Computed values

Crystal; System; Method; Remark; Harmonic wavenumber (64-site cell, one k-point) [cm-1]
Si; defect pair of substitutional B and the Cu interstitial, charge 0, C3v symmetry, local vibrational mode: the only one found about its light atoms; RPBE at r2SCAN's lattice; further local modes may be missing; 671